{"formula": "amorphous SiO2 surface model (OH coverage = 4.1 nm⁻²)", "case": "band of the O-H stretch of OH bonded to Si (2 modes per cell) at the reacting site after the step O-H* + O-HfBr3* → (O)2HfBr2* + HBr (earlier: HfBr4 binds at O-H and loses Br as HBr), slab model with a cell area of 1.5 nm²", "xc": "PBEsol", "remark": "not checked against measurements; one small patch, and a learned potential made the glass; the product may have lower forms; rough, from few k-points", "infrared intensity (per cell, summed over both in-plane directions) [km/mol]": 400}